| Compound | System | Method | Remark | Result |
|---|---|---|---|---|
| the gas-phase dissociative ionization e⁻ + Co(CO)(NO)(NCMe) → Co(NO)(NCMe) + CO⁺ + 2 e⁻ | NCMe: acetonitrile | B2GP-PLYP-D3(BJ)//ωB97X-D3(BJ) | not checked against measurements | thermochemical threshold energy at 0 K 15.78 eV |
| SiBr4 adsorbed on Ru(0001), with a quarter layer of O in hcp hollows (2×2) | coverage 0.99 per nm², intact | r²SCAN+rVV10 | at best metastable, as a reacted form is lower in r2SCAN+rVV10 | deformation energy of the surface 0.42 eV; deformation energy of the adsorbate 1.92 eV; interaction energy of the deformed adsorbate and surface -4.23 eV; nonlocal dispersion term of the adsorption energy -0.81 eV; zero-point energy change on adsorption 0.00 eV; highest harmonic wavenumber of the adsorbate 781 cm-1 |